SrAlInS4 (#40)
functional: PBE+D3(BJ)
conduction-band effective mass: 0.36 m₀

ordered Hf0.75Zr0.25O2 (#1)
functional: TPSS
conduction-band effective mass: 1.92 m₀

K4Mg4Sb3As (#107)
functional: DFT (PBEsol)
conduction-band effective mass: 0.15 m₀

Al3Ga2P3As2 (Cm)
functional: DFT (PBE)
remark: doubtful
conduction-band effective mass: 0.36 m₀

6R-lead iodide (#166)
functional: PBE+D3(BJ)
conduction-band effective mass: 0.34 m₀

Cs2KScH6 (#225)
functional: AM05
conduction-band effective mass: 0.81 m₀

titanium orthosilicate (#31)
functional: DFT (PBEsol)
conduction-band effective mass: 1.12 m₀

SnPbZr6O8F12 (#216)
functional: DFT (PBE)
conduction-band effective mass: 1.08 m₀